Simulation summary

When a neutral vacant Al site (VAl) (site 2 of 2) in ordered Ga0.5Al0.5Sb in R3m (32-atom host supercell) is calculated with DFT-HSE06, the computed largest Eg near the Fermi energy is 0.789 eV and the computed gap between the highest occupied and lowest unoccupied levels is 0.000 eV.